Calculated properties

Formula, Space group, System, Theory, Remark, Defect formation energy [eV]
Al2Mg3GeO8, Cm, "neutral aluminum antisite on the magnesium site (Al_Mg) (site 3 of 3), 28-atom supercell, referenced to the pure elements", r2SCAN, -, 0.92
Ga5AgCa6, Cmmm, "neutral native calcium interstitial (Ca_i), 36-atom supercell, referenced to the pure elements", r²SCAN+rVV10, doubtful, 2.08
Al6PAs5, C222, "neutral arsenic vacancy (V_As) (site 3 of 3), 48-atom supercell, referenced to the pure elements", HSE06, -, 4.53
CuAuSi, F-43m, "neutral oxygen interstitial defect (O_i), 24-atom supercell, referenced to the pure elements", vdW-DF2, doubtful: it includes the strain energy of another functional's geometry, -0.56
InBaTeO6, P312, "neutral native barium interstitial (Ba_i), 27-atom supercell, referenced to the pure elements", r2SCAN, -, -7.47
CdZn7SeTe7, Pm, "neutral Zn interstitial, 32-atom cell, from the pure elements", SG4, doubtful: it includes the strain energy of another functional's geometry, 1.71
CuNi4Y2P3, P-4m2, "neutral phosphorus vacancy (V_P) (4-fold site), 40-atom supercell, referenced to the pure elements", MACE-MPA-0 (machine-learned potential), -, 2.95
Zr3S, P1, "neutral zirconium vacancy (V_Zr) (13-fold site), supercell size: 32 atoms, chemical potential limit: S-rich", HSE06, doubtful: it includes the strain energy of another functional's geometry, 0.76
Ga3AsSb2, Pmm2, "neutral Ga vacancy (site 3 of 4), 24-atom cell, from the pure elements", PBEsol, doubtful, 2.25
AlBaBO3F2, P63/m, "neutral aluminum antisite on the barium site (Al_Ba), 48-atom supercell, referenced to the pure elements", r²SCAN+D4, doubtful: it includes the strain energy of another functional's geometry, 6.27
Sc8C2O, C2/m, "neutral carbon vacancy (V_C), 33-atom supercell, referenced to the pure elements", HSE06, doubtful: it includes the strain energy of another functional's geometry, 2.04
AlCoRuNb, P4mm, "neutral aluminum vacancy (V_Al) (site 2 of 3), 48-atom supercell, referenced to the pure elements", MACE-MPA-0 (machine-learned potential), not the ground state, 3.10
Ag3Au12Ti, P4/mmm, "neutral silver vacancy (V_Ag) (site 1 of 2), 32-atom supercell, referenced to the pure elements", r2SCAN, -, 0.69
LaCaSe2, P4/mmm, "neutral calcium antisite on the lanthanum site (Ca_La), 32-atom supercell, referenced to the pure elements", LDA, -, -0.20
NiCaRb2F6, Fm-3m, "neutral fluorine vacancy (V_F), 30-atom supercell, referenced to the pure elements", r2SCAN, -, 5.87
PdW4Ta5, P4/mmm, "neutral tantalum antisite on the tungsten site (Ta_W) (8-fold site), 40-atom supercell, referenced to the pure elements", PBEsol, -, 0.12
Al2Ga3InN6, P2, "neutral indium antisite on the gallium site (In_Ga) (site 1 of 2), 24-atom supercell, referenced to the pure elements", HSE06, doubtful: it includes the strain energy of another functional's geometry, 1.67
Zn3Co2Sr, P6/mmm, "neutral strontium vacancy (V_Sr), 36-atom supercell, referenced to the pure elements", PET-OMat-S (machine-learned potential), -, 2.27
In2AuBaSi, I4mm, "neutral barium vacancy (V_Ba), 25-atom supercell, referenced to the pure elements", PET-OMat-S (machine-learned potential), -, 2.83
ScCo2In, P4/mmm, "neutral Sc vacancy, 32-atom cell, from the pure elements", HSE06, doubtful: it includes the strain energy of another functional's geometry, 4.37
TiHf5NbC7, Cm, "neutral Nb-on-Hf antisite (site 5 of 5), 42-atom cell, from the pure elements", PET-MAD-S 1.6 (machine-learned potential), -, 0.56
Zn3AgAu12, P4/mmm, "neutral gold vacancy (V_Au) (site 2 of 5), 32-atom supercell, referenced to the pure elements", r²SCAN+SOC, doubtful: it includes the strain energy of another functional's geometry, 0.50
Al2GaSc2N5, R3m, "neutral scandium vacancy (V_Sc) (site 2 of 2), 40-atom supercell, referenced to the pure elements", r²SCAN+D3(BJ), -, 9.45
TlLaI, -, "neutral iodine antisite on the thallium site (I_Tl) in a sheet, 24-atom supercell, referenced to the pure elements", BEEF-vdW, doubtful: it includes the strain energy of another functional's geometry, 0.05